Computed values

Formula & Symmetry & Method & Remark & Magnetic moment per atom [μB/atom] \\
\hline
CaFe$_4$O$_6$ & Cmcm & r²SCAN+rVV10 & - & 0.0 \\
Sc$_5$Rh$_3$ & P6$_3$/mcm & r2SCAN & the magnetic order is undecided & 0.0 \\
GaPbSb & I4mm & r²SCAN+rVV10 & - & 0.0 \\
Sr$_5$HgSi$_2$ & I4/mcm & r2SCAN & - & 0.0 \\
NiIrSi & Pnma & r2SCAN & - & 0.0 \\
Mn3Fe2Si3 & P63/mcm & r2SCAN & - & 1.6 \\
LuSnSbO$_6$ & P2$_1$/c & HSE06 & - & 0.0 \\
DyICl$_2$ & Cmcm & optB88-vdW & 4f moments left out & 0.0 \\
Ca$_2$MgCl$_6$ & C2/m & r²SCAN+U+rVV10 & - & 0.0 \\
PrLuO$_3$ perovskite & - & r²SCAN+rVV10 & 4f moments left out & 0.0 \\
CePd2Al3 & P6/mmm & r2SCAN & - & 0.0 \\
ordered Rb$_{0.25}$Na$_{0.75}$Hg & Pmma & r2SCAN & - & 0.0 \\
Li$_4$Co$_3$Ti$_3$Sb$_2$O$_{16}$ & Cm & r²SCAN+U+rVV10 & - & 0.0 \\
CsSn$_6$Te$_8$ & Immm & r²SCAN+rVV10 & - & 0.0 \\
ZnBeTe2 & I-42d & r2SCAN & - & 0.0 \\
V$_2$RhC & P6$_3$/mmc & r2SCAN & - & 0.0 \\